Crystal	Symmetry	System	Method	Remark	Result
TiHf3O8	Amm2	-	LDA	doubtful	hole effective mass (harmonic mean over directions) 1.468 m_0
GeSiN2O	P21	-3% biaxial strain in the (100) plane	GLLB-SC	-	hole effective mass (harmonic mean over directions) 1.996 m_0
Zn4MgO5	I-4m2	(100) in-plane biaxial strain of -4.5%, no out-of-plane cell relaxation	PBE	-	hole effective mass (harmonic mean over directions) 0.713 m_0; strain energy 49.55 meV per atom; average in-plane stress (tensile positive) -15.16 GPa
WMo3S8	-	sheet, +4.5% uniaxial strain along a shortest lattice vector, other dimensions held	GFN1-xTB (tight binding)	-	hole effective mass (harmonic mean over directions) 1.010 m_0; strain energy 16.19 meV per atom; 2D uniaxial stress σ (positive in tension) 3.561 N/m
NbTaLu2O8	P2	-2.4% biaxial strain parallel to (010)	PBE	doubtful	hole effective mass (harmonic mean over directions) 2.018 m_0; strain energy 14.71 meV per atom
AlGaAsSb	P3m1	-	r²SCAN	-	hole effective mass (harmonic mean over directions) 0.172 m_0
Ti2La3N3O4	I-4m2	uniaxial [110] strain of +1%	PBE	-	hole effective mass (harmonic mean over directions) 0.595 m_0; strain energy 0.898 meV per atom; uniaxial stress (+ tensile, − compressive) 2.276 GPa
Al2SeS	R3m	(0001) in-plane biaxial strain of +2.4%, no out-of-plane cell relaxation	PBE+D3(BJ)	-	hole effective mass (harmonic mean over directions) 0.531 m_0; strain energy 9.870 meV per atom; average in-plane stress (tensile positive) 2.812 GPa
Mg2ZnO3	P3m1	-2.4% biaxial strain in the (0001) plane, other dimensions held	PBEsol	-	hole effective mass (harmonic mean over directions) 1.008 m_0; strain energy 14.45 meV per atom; average in-plane stress (tensile positive) -8.197 GPa
GeSi2O6	C222	P = 4 GPa	BLYP	doubtful	hole effective mass (harmonic mean over directions) 2.485 m_0
orthorhombic perovskite lanthanum indium oxide	-	uniaxial [010] strain of -1.5%	PBE	-	hole effective mass (harmonic mean over directions) 1.178 m_0; strain energy 1.327 meV per atom; uniaxial stress (+ tensile, − compressive) -1.852 GPa
GeCO4	F-43m	-	PBE	doubtful	hole effective mass (harmonic mean over directions) 1.910 m_0; VRH shear modulus G 15.04 GPa; Young's modulus E in the Hill approximation 43.68 GPa; C44 15.77 GPa; polycrystalline Poisson's ratio ν (Hill average) 0.452